When orthorhombic Al1 In2 N3 (Cmcm, #63) is calculated with rev-vdW-DF2, the electron band mass is 0.10 m_0.
We ran TPSS on SrPbHf2O6 (P4/mmm) (remark: doubtful) and found that its electron band mass is 0.79 m_0.
When monoclinic Ge5 Se2 Sn1 Te4 (Cm, #8) (uniaxial [001] strain of +2%) is calculated with DFT (PBE), the electron band mass is 0.16 m_0.
When orthorhombic S1 Se3 W2 (Pmn2_1, #31) (-2.25% biaxial (001) strain at constant perpendicular cell length) is calculated with GFN1-xTB (tight binding) (remark: doubtful), the electron band mass is 0.46 m_0.
We ran PBEsol+D3 on CsBiF6 (R-3) (+1.8% shear strain between [1-100] and [0001]) (remark: doubtful: the differences between the cells may be largely numerical noise or rounding) and found that its electron band mass is 1.17 m_0.
When rhombohedral rhodium trifluoride (R-3c, #167) is calculated with revPBE (remark: doubtful), the electron band mass is 7.15 m_0.
We ran r2SCAN meta-GGA on rhombohedral Mg3 Pb1 S4 (R3m, #160) (under 4 GPa pressure) and found that its electron band mass is 0.79 m_0.
We ran GFN1-xTB (tight binding) on monoclinic Ge1 N4 Si2 (Pm, #6) (biaxially strained by +1.5% in the (001) plane) and found that its electron band mass is 0.84 m_0.
We ran DFT (PBEsol) on tetragonal Li2 Se4 Sn1 Zn1 (I-4, #82) (+2% biaxial (001) strain at constant perpendicular cell length) and found that its electron band mass is 0.23 m_0.
When trigonal Cd2 Mg1 Se3 (P3m1, #156) (uniaxial [1-100] strain of +4.5%) is calculated with DFT (PBEsol), the electron band mass is 0.09 m_0.
We ran r2SCAN+D3(BJ) on trigonal Cd1 I1 Mg1 P1 (P3m1, #156) and found that its electron band mass is 0.12 m_0.
When orthorhombic Ge3 Si7 (Imm2, #44) (biaxially strained by -1.6% in the (001) plane) is calculated with GFN1-xTB (tight binding) (remark: doubtful: the gap is so narrow that the bands may be inverted), the electron band mass is 0.40 m_0.